First-principles data

## a-InGaZnO$_{4}$ obtained at a quenching rate of 3 K ps⁻¹, O atom (bonded to 1 In, 1 Ga and 2 Zn; 3.63 Å from the defect) at an O vacancy holding one H (charge -1; as H on metal; the missing O was bonded to 1 In, 1 Ga and 1 Zn; nearest metals Zn at 1.7 Å, In at 2.0 Å, Ga at 2.6 Å, Ga at 3.4 Å and Ga at 3.6 Å)
LAK on r2SCAN geometries results
remark: such values missed their lab check; a learned potential made the glass; metals trap two of the electrons, and in HSE06 such forms are almost never as stable as charge +1
quadrupole coupling C_Q of ¹⁷O: 2.01 MHz

## SrTiO$_{3}$–SrHfO$_{3}$ perovskite superlattice with (110) orientation, 3/1 stacking of cation planes, fully relaxed cell, P21 symmetry, pseudocubic setting a ≤ b
PBEsol on r2SCAN+rVV10 geometries results
remark: this method missed its lab check
optical permittivity along a: 5.62
optical permittivity along b: 5.67
optical permittivity along c: 5.30